Computed values

single Sb atom adsorbed at the B step edge (triangular microfacet) of Pt(111) by DFT (PBEsol) (remark: the same calculation in r2SCAN+rVV10 missed its lab check on barriers) → migration barrier on the upper terrace, by hopping 0.309 eV, hop barrier for an adatom attached at the step's foot, moving along the step 0.600 eV, Ea for step descent by hopping (initial state at the upper step edge) 0.638 eV, additional step-edge barrier for hopping down, taken as descent saddle energy minus terrace saddle energy 0.357 eV, Eex for descent of the step (from the upper edge) 0.695 eV, Ehrlich–Schwoebel barrier for exchange (step-descent saddle energy minus terrace saddle energy) 0.414 eV